Within r2SCAN, Al on Hf's site next to Ti on Hf's site in HfO2 in Pca21 (remark: Al_Hf–Ti_Hf(-8) may not be converged; some electrons of Al_Hf–Ti_Hf(-8) may be the host's own) is found to have a metastable transition level ε(7-/8-) measured from the VBM of 4.90 eV.

Within r2SCAN, a Ga substitutional on Al ($\mathrm{Ga_{Al}}$) in α-Al$_{2}$O$_{3}$ in R$\bar{3}$c is found to have a metastable transition level ε(0/-) measured from the VBM of 6.99 eV.